r2SCAN + T-matrix and Boltzmann transport run on zinc-blende silicon carbide, interstitial N atom (N_i), q = +1, 2 unpaired spins, without phonon-carrier scattering (remark: this method missed its lab check on dopants that give free carriers; the defect's scattering is probably a little low; leaves out scattering by the defect's spin or reorientation; may not be converged in the phonon mesh) finished: defect concentration n_d that lowers κ_L by 10% at 300 K = 7e+18 cm⁻³, defect concentration n_d that lowers κ_L by 50% at 300 K = 1.4e+20 cm⁻³
PBEsol (partly with r2SCAN force constants) + T-matrix and Boltzmann transport run on silicon-I, Br on a lattice site (Br_Si), q = +2, S = 1/2, no scattering by free electrons or holes (remark: the same calculation in r2SCAN missed its lab check on dopants that give free carriers; leaves out scattering by the defect's spin or reorientation; from a small supercell, whose images affect the defect strongly) finished: defect concentration n_d that lowers κ_L by 10% at 300 K = 2.5e+18 cm⁻³, defect concentration n_d that lowers κ_L by 50% at 300 K = 5.5e+19 cm⁻³